| compound | space group | case | functional | remark | result |
|---|---|---|---|---|---|
| Ba5Mn3O12F | P63/m | (0001) surface, ending in half a plane of Ba over 3 O | r2SCAN+U | - | sphere-integrated magnetic moment of the topmost manganese atoms 1.53 μB |
| 3R-FeCuO2 | - | (01-15) surface plane, top layer a half-occupied layer of Cu, then O | r2SCAN+U | - | sphere-integrated magnetic moment of the topmost iron atoms 3.88 μB |
| Bi2Mn2Ba | #139 | (103) surface plane, top layer Mn, then Bi | r2SCAN+rVV10 | - | sphere-integrated magnetic moment of the topmost manganese atoms 4.30 μB |
| Mo2VO6 | #136 | (001) surface plane, top layer a half-occupied layer of VO2, then Mo | DFT-r2SCAN | - | sphere-integrated magnetic moment of the topmost vanadium atoms 1.12 μB |
| V3Sr2O8 | #12 | (31-1) surface plane, top layer O, then O and V | r2SCAN+U | - | sphere-integrated magnetic moment of the topmost vanadium atoms 0.72 μB |
| L21 SnZrCo2 | - | (100) surface plane, top layer a half-occupied layer of Co, then ZrSn | DFT-r2SCAN | - | sphere-integrated magnetic moment of the topmost cobalt atoms 1.21 μB |
| MnCuLaSe3 | #11 | (100) surface plane, top layer Se, then Mn, Se and La | DFT-r2SCAN | - | sphere-integrated magnetic moment of the topmost manganese atoms 4.21 μB |
| CaFe2O4-type Gd2BaO4 | - | (001) surface plane, top layer O, then O and Ba | DFT-r2SCAN | - | sphere-integrated magnetic moment of the topmost gadolinium atoms 6.81 μB |
| MgTi2(PO4)3 | R-3c | (10-14) surface, ending in O over TiO | DFT-r2SCAN | - | sphere-integrated magnetic moment of the topmost titanium atoms 0.63 μB |
| Cr2Sr3O8 | #166 | (01-15) surface plane, top layer O, then 2 O | DFT-r2SCAN | - | sphere-integrated magnetic moment of the topmost chromium atoms 0.65 μB |
| NbMn2 | P63/mmc | (10-11) surface, ending in half a plane of Mn over 2 Mn | DFT-r2SCAN | - | sphere-integrated magnetic moment of the topmost manganese atoms 4.07 μB |
| CrAsS4 | #12 | (31-3) surface plane, top layer S (out of CrAsS4), then CrAsS3 (out of CrAsS4) and CrAsS4 | r2SCAN+rVV10 | - | sphere-integrated magnetic moment of the topmost chromium atoms 0.83 μB |
| TlGdTe2 | R-3m | (0001) surface, ending in half a plane of Tl over Te | r2SCAN+rVV10 | - | sphere-integrated magnetic moment of the topmost gadolinium atoms 7.03 μB |
| C14H14CuN4O8 | #2 | (100) surface plane, top layer H (out of OH), then a half-occupied layer of H, a half-occupied layer of C, C, a half-occupied layer of H, a half-occupied layer of H, N, N, a half-occupied layer of C, C, C, a half-occupied layer of H, H, O (out of OH) and CO | r2SCAN+rVV10 | - | sphere-integrated magnetic moment of the topmost copper atoms 0.67 μB |
| BaTm2CoO5 | Pnma | (100) surface, ending in 2 O over Tm | r2SCAN+U | 4f moments left out | sphere-integrated magnetic moment of the topmost cobalt atoms 2.46 μB |
| MnSiO3 | P21/c | (010) surface, ending in MnO2 over Mn | r2SCAN+U | - | sphere-integrated magnetic moment of the topmost manganese atoms 3.91 μB |
| MnZrB2O6 | #148 | (0001) surface plane, top layer a half-occupied layer of Mn, then BO3 | r2SCAN+U | - | sphere-integrated magnetic moment of the topmost manganese atoms 3.95 μB |
| CrAuTe4 | #10 | (001) surface plane, top layer a half-occupied layer of Te, then a half-occupied layer of Au, a half-occupied layer of Te and Te | r2SCAN+rVV10 | - | sphere-integrated magnetic moment of the topmost chromium atoms 3.25 μB |
| CuRu2O6 | P42/mnm | (100) surface, ending in 3 O over CuRu2 | DFT-r2SCAN | - | sphere-integrated magnetic moment of the topmost copper atoms 0.56 μB |
| 1T-VS2 | P-3m1 | (01-13) surface, ending in S over V | r2SCAN+rVV10 | - | sphere-integrated magnetic moment of the topmost vanadium atoms 0.61 μB |
| Al5Ir6Mn | #65 | (100) surface plane, top layer Al5Ir6Mn, then Al5Ir6Mn | DFT-r2SCAN | - | sphere-integrated magnetic moment of the topmost manganese atoms 4.03 μB |
| CrMnAs | P4/nmm | (001) surface, ending in Mn over As | DFT-r2SCAN | - | sphere-integrated magnetic moment of the topmost manganese atoms 4.20 μB; sphere-integrated magnetic moment of the topmost chromium atoms 3.13 μB |
| Ba2IrO6 | P63mc | (10-10) surface, ending in half a plane of Ba over O | DFT-r2SCAN | - | sphere-integrated magnetic moment of the topmost iridium atoms 0.34 μB |
| Al2Cr | #62 | (013) surface plane, top layer Al2Cr, then Al2Cr | DFT-r2SCAN | - | sphere-integrated magnetic moment of the topmost chromium atoms 3.36 μB |
| SnPdU | #194 | (0001) surface plane, top layer a half-occupied layer of U, then PdSn | DFT-r2SCAN | - | sphere-integrated magnetic moment of the topmost uranium atoms 2.83 μB |
| Ir3MnLa2 | #166 | (01-12) surface plane, top layer a half-occupied layer of MnIr, then La | DFT-r2SCAN | - | sphere-integrated magnetic moment of the topmost manganese atoms 4.01 μB |
| Ba2RhN2 | I4/mmm | (001) surface, ending in BaN over Rh | DFT-r2SCAN | - | sphere-integrated magnetic moment of the topmost rhodium atoms 0.41 μB |
| C5H10CuO6 | #4 | (10-1) surface plane, top layer H (out of H3O4), then H2O4 (out of H3O4) and H | r2SCAN+rVV10 | - | sphere-integrated magnetic moment of the topmost copper atoms 0.65 μB |
| MnTiF6 | Fm-3m | (100) surface, ending in F over MnTiF4 | r2SCAN+U | - | sphere-integrated magnetic moment of the topmost manganese atoms 4.16 μB |
| Fe2Mg3O7 | #36 | (100) surface plane, top layer O, then Mg | r2SCAN+U | - | sphere-integrated magnetic moment of the topmost iron atoms 3.27 μB |
| RuIr3O8 | Immm | (001) surface, ending in 2 O over RuIr3O4 | DFT-r2SCAN | - | sphere-integrated magnetic moment of the topmost ruthenium atoms 0.48 μB |
| V3Mn2Ru | P4/mmm | (103) surface, ending in V3Mn2Ru over V3Mn2Ru | DFT-r2SCAN | - | sphere-integrated magnetic moment of the topmost manganese atoms 3.42 μB; sphere-integrated magnetic moment of the topmost ruthenium atoms 0.75 μB |